According to DFT-LDA, Na$_{3}$LiO$_{2}$ (#224) (remark: doubtful: the cell and its end members may not have kept one structure) has an alloy formation enthalpy from the Fm$\bar{3}$m parent compounds Li$_{2}$O and Na$_{2}$O of 85.31 meV per atom.